{"compound": "Al₅CuMo₂", "space_group": "P4/mmm, #123", "system": "neutral B interstitial defect, supercell of 32 atoms", "method": "PW91", "density of states within about 0.4 eV of the Fermi energy [states/eV per atom]": 0.205}
{"compound": "GaHf₂Sb₃", "space_group": "P4̄m2, #115", "system": "W-for-Hf substitution, W doping level: 25%", "method": "r²SCAN", "density of states within about 0.4 eV of the Fermi energy [states/eV per atom]": 0.346}
{"compound": "HgCdS₂", "system": "film with its surfaces parallel to the (112̄0) planes, approximately 8 Å thick, with Se on the outermost S sites", "method": "GGA-PBEsol", "calculated smallest direct gap [eV]": 1.328}
{"compound": "Al₄NiCoRu₂", "space_group": "R3̄m, #166", "system": "neutral Co-on-Ni antisite defect, 32-atom cell, μ_i = μ_i(pure element)", "method": "PET-OMat-S (machine-learned potential)", "ΔE_f [eV]": 0.2}
{"compound": "MoWTe₄", "space_group": "Pmmn, #59", "method": "rev-vdW-DF2", "lattice constant a [Å]": 3.536, "cell parameter along the b axis [Å]": 14.08, "cell parameter along the c axis [Å]": 6.125, "calculated density [g/cm3]": 8.605, "nearest-neighbor distance averaged over all atoms [Å]": 2.733, "average interlayer spacing [Å]": 7.042}
{"compound": "Cd2SeS", "space_group": "P-4m2", "method": "GGA-PBEsol", "Voigt–Reuss–Hill shear modulus [GPa]": 16.32, "VRH Young's modulus [GPa]": 44.69, "formation energy referenced to the F4̄3m phases of CdSe and CdS [meV atom⁻¹]": 5.754, "ν_H": 0.369, "longitudinal sound velocity v_l (polycrystalline) [km s⁻¹]": 3.863, "polycrystalline transverse sound velocity [km s⁻¹]": 1.761}
{"compound": "SnPbI₄", "system": "2D sheet", "method": "GGA-PBE", "ionization potential (IP) [eV]": 6.1}
{"compound": "NbSiC₂", "space_group": "P3m1, #156", "method": "GGA-PBE", "mean atomic volume [A^3/atom]": 12}